Calculations on Zr2Pt2AlSb (I-42d, #122) with r2SCAN yield a rms displacement along one axis at 298 K (Zr) of 0.063 Å, a rms displacement along one axis at 298 K (Pt) of 0.065 Å, a rms displacement along one axis at 298 K (Al) of 0.075 Å and a rms displacement along one axis at 298 K (Sb) of 0.066 Å.
With r2SCAN, we obtain for Bi2Mg4O9 (P-3c1, #165) a rms displacement along one axis at 298 K (Bi) of 0.058 Å, a rms displacement along one axis at 298 K (Mg) of 0.072 Å and a rms displacement along one axis at 298 K (O) of 0.074 Å.
With r2SCAN, we obtain for triclinic bismuth niobate a rms displacement along one axis at 298 K (Bi) of 0.088 Å, a rms displacement along one axis at 298 K (Nb) of 0.067 Å and a rms displacement along one axis at 298 K (O) of 0.096 Å.
With r²SCAN+rVV10, we obtain for Fr2Ag2ZrSe4 (C222, #21) a rms displacement along one axis at 298 K (Fr) of 0.154 Å, a rms displacement along one axis at 298 K (Ag) of 0.154 Å, a rms displacement along one axis at 298 K (Zr) of 0.101 Å and a rms displacement along one axis at 298 K (Se) of 0.126 Å.
Calculations on GaAlP2 (R3m) with r2SCAN yield a rms displacement along one axis at 298 K (Ga) of 0.084 Å, a rms displacement along one axis at 298 K (Al) of 0.084 Å and a rms displacement along one axis at 298 K (P) of 0.079 Å.
Calculations on chalcopyrite InGaP2 (I-42d) with r2SCAN yield a rms displacement along one axis at 298 K (In) of 0.093 Å, a rms displacement along one axis at 298 K (Ga) of 0.088 Å and a rms displacement along one axis at 298 K (P) of 0.085 Å.
Calculations on vanadium arsenide (VAs) (Cmcm, #63) with r2SCAN yield a rms displacement along one axis at 298 K (V) of 0.072 Å and a rms displacement along one axis at 298 K (As) of 0.067 Å.
With r²SCAN+U, we obtain for sarcopside-type Co3(PO4)2 (P21/c) a rms displacement along one axis at 298 K (Co) of 0.078 Å, a rms displacement along one axis at 298 K (P) of 0.067 Å and a rms displacement along one axis at 298 K (O) of 0.086 Å.
Calculations on ScSiSe3 (R-3, #148) with r²SCAN+rVV10 yield a rms displacement along one axis at 298 K (Sc) of 0.103 Å, a rms displacement along one axis at 298 K (Si) of 0.097 Å and a rms displacement along one axis at 298 K (Se) of 0.101 Å.
Calculations on Ba2CaGa2As4 (C2/m) with r²SCAN+rVV10 yield a rms displacement along one axis at 298 K (Ba) of 0.110 Å, a rms displacement along one axis at 298 K (Ca) of 0.103 Å, a rms displacement along one axis at 298 K (Ga) of 0.101 Å and a rms displacement along one axis at 298 K (As) of 0.098 Å.
With r²SCAN+rVV10, we obtain for Ba2TmInSe5 (Cmc2_1, #36) a rms displacement along one axis at 298 K (Ba) of 0.107 Å, a rms displacement along one axis at 298 K (Tm) of 0.097 Å, a rms displacement along one axis at 298 K (In) of 0.114 Å and a rms displacement along one axis at 298 K (Se) of 0.105 Å.
With r2SCAN, we obtain for MgIn (P4/mmm, #123) a rms displacement along one axis at 298 K (Mg) of 0.133 Å and a rms displacement along one axis at 298 K (In) of 0.122 Å.